[r2SCAN+rVV10] LiCuTe (space group P4/nmm): volume = 18.8 Å³/atom
[DD-r2SCANH with spin-orbit coupling] ordered In0.875Ga0.125P (space group F-43m): calculated energy band gap = 1.50 eV
[r2SCAN] Sc5Zr5Ga6 (space group Cm): theoretical density = 5.51 g/cm3, cohesive energy per atom = 4.68 eV atom⁻¹, electronic density of states at the Fermi level N(E_F) = 0.756 per eV per atom
[HSE06+D3] CsNbSBr4 (space group C2): net spin moment = 0.00 Bohr magnetons per atom